Q: What does DFT-r2SCAN give for HfRu3C [Pm-3m]?
A: The density is 12.25 g/cm³, the energy above competing phases is 36 meV/atom, the cohesive energy is 6.97 eV/atom and the states at Fermi level is 0.26 per eV per atom.

Task: estimate the DFT-r2SCAN result for cubic Rh6Ba4O19 [I23] (wavelength: 633, thickness: 10).
Answer: mean absorption of a small sphere in water from 400 to 700 nm 15.6 μm² per μm³, mean absorption of a small sphere in water from 700 to 1350 nm 16.8 μm² per μm³ and mean ε2 of the transitions between bands from 800 to 2500 nm 14.1